Calculated properties

At the r²SCAN on r²SCAN+rVV10 geometries level, a C atom (in C2H5; bonded to 2 H and C, and to Al of the surface; one of 2 alike) of reacted AlEt3 (split into C2H5Al (on O) and 2 × C2H5 (on Al)) on bare α-Al2O3(0001) (coverage 0.73 per nm²) (remark: other products may be lower) shows a ground-state partial charge on C from Bader analysis of -0.63 e, a Bader charge on C in the core-hole state, including the charge of the hole of -1.31 e, an extra electrons in the adsorbate's Bader volumes with the core hole relative to the ground state (overestimate of charge transfer) of 0.17 and a spread of the C 1s initial-state shifts across like atoms (highest minus lowest) of 0.10 eV.

According to r²SCAN on r²SCAN+rVV10 geometries, a C atom (in C9H15Pt; bonded to H, 2 C and Pt, and to Ru of the surface; C-C 1.46 to 1.48 Å, C-Pt 2.41 Å, C-surface Ru 2.32 Å; one of 2 alike) of the adsorbed product of the step Pt(MeCp)Me3 → C9H15Pt* + H* (Pt(MeCp)Me3 dissociates at a C-H bond of the ring's methyl) on clean Ru(0001) (adsorption density 0.99 nm⁻²) (remark: the product may have lower forms) has a ground-state partial charge on C from Bader analysis of -0.20 e, a Bader charge on C in the core-hole state, including the charge of the hole of -1.20 e and an extra electrons in the adsorbate's Bader volumes with the core hole relative to the ground state (overestimate of charge transfer) of 0.81.

At the r²SCAN on r²SCAN+rVV10 geometries level, a C atom (in C3H9O3Si; bonded to 3 H and Si; one of 2 alike) of the adsorbed product of the step O-SiMe3* + O3 → O-SiMe2(OOOMe)* (earlier: SiMe3(NMe2) binds at O-H and loses NMe2 as HNMe2) on α-cristobalite SiO2(101) with 4.9 Q³ silanols/nm² (adsorption density 0.61 nm⁻²) (remark: the product may have lower forms) shows a ground-state partial charge on C from Bader analysis of -0.84 e, a Bader charge on C in the core-hole state, including the charge of the hole of -1.43 e, an extra electrons in the adsorbate's Bader volumes with the core hole relative to the ground state (overestimate of charge transfer) of 0.08 and a spread of the C 1s initial-state shifts across like atoms (highest minus lowest) of 0.15 eV.

According to r²SCAN on r²SCAN+rVV10 geometries, a C atom (in C4F5; bonded to F and C, and to N of the surface) of reacted hexafluorobutadiene (split into C4F5 (on N) and F (on Si)) on a-Si3N4 with 4.3 NH2 sites and 4.3 NH sites per nm² of surface (adsorption density 0.86 nm⁻²) (remark: one small patch, and a learned potential made the glass; the surface is metastable, as it has a lower form; other products may be lower) has a ground-state partial charge on C from Bader analysis of 1.08 e, a Bader charge on C in the core-hole state, including the charge of the hole of -0.11 e and an extra electrons in the adsorbate's Bader volumes with the core hole relative to the ground state (overestimate of charge transfer) of 0.90.

According to r²SCAN on r²SCAN+rVV10 geometries, a C atom (in C8H24N4Ta; bonded to 3 H and N; one of 8 alike) of reacted Ta(NMe2)5 (split into C8H24N4Ta (on Mo) and C2H6N (on Mo)) on clean Mo(110) (adsorption density 0.89 nm⁻²) (remark: other products may be lower) has a ground-state partial charge on C from Bader analysis of 0.44 e and a spread of the C 1s initial-state shifts across like atoms (highest minus lowest) of 1.14 eV.

At the r²SCAN on r²SCAN+rVV10 geometries level, a C atom (bonded to 3 H and C) of intact adsorbed EtSH on clean Ir(111) (adsorption density 0.98 nm⁻²) shows a ground-state partial charge on C from Bader analysis of 0.01 e, a Bader charge on C in the core-hole state, including the charge of the hole of -1.12 e and an extra electrons in the adsorbate's Bader volumes with the core hole relative to the ground state (overestimate of charge transfer) of 0.39.

At the r²SCAN on r²SCAN+rVV10 geometries level, a C atom (in C5MoO5; bonded to O and Mo; C-O 1.15 Å, C-Mo 1.97 Å) of the adsorbed product of the step Mo(CO)6 → Mo(CO)5* + CO on hydroxylated m-HfO2(-111) slab with 2.3 singly coordinated and 2.3 bridge-bonded OH groups per nm² of surface (adsorption density 0.76 nm⁻²) (remark: the product may have lower forms) shows a ground-state partial charge on C from Bader analysis of 0.85 e, a Bader charge on C in the core-hole state, including the charge of the hole of 0.29 e and an extra electrons in the adsorbate's Bader volumes with the core hole relative to the ground state (overestimate of charge transfer) of 0.15.

According to r²SCAN on r²SCAN+rVV10 geometries, a C atom (bonded to H, 2 C and Zr; one of 10 alike) of gaseous dichlorobis(cyclopentadienyl)zirconium (ZrCp2Cl2) (gas phase, single molecule) has a ground-state partial charge on C from Bader analysis of -0.07 e, a Bader charge on C in the core-hole state, including the charge of the hole of -1.25 e and a spread of the C 1s initial-state shifts across like atoms (highest minus lowest) of 0.25 eV.

At the r²SCAN on r²SCAN+rVV10 geometries level, a C atom (bonded to 3 H and N; one of 2 alike) of intact adsorbed SiMe3(NMe2) on Si(100)-(2×1), with one F on each dimer atom (coverage 0.85 per nm²) shows a ground-state partial charge on C from Bader analysis of 0.26 e, a Bader charge on C in the core-hole state, including the charge of the hole of -0.81 e and an extra electrons in the adsorbate's Bader volumes with the core hole relative to the ground state (overestimate of charge transfer) of 0.15.

At the r²SCAN on r²SCAN+rVV10 geometries level, a C atom (bonded to 3 H and Al; one of 2 alike) of intact adsorbed AlMe2(OiPr) on amorphous InGaZnO4 with 6.9 OH groups/nm² (adsorption density 0.86 nm⁻²) (remark: one small patch, and a learned potential made the glass; the surface is metastable, as it has a lower form; a bond of the surface opens) shows a ground-state partial charge on C from Bader analysis of -0.58 e, a Bader charge on C in the core-hole state, including the charge of the hole of -1.34 e, an extra electrons in the adsorbate's Bader volumes with the core hole relative to the ground state (overestimate of charge transfer) of 0.10 and a spread of the C 1s initial-state shifts across like atoms (highest minus lowest) of 0.32 eV.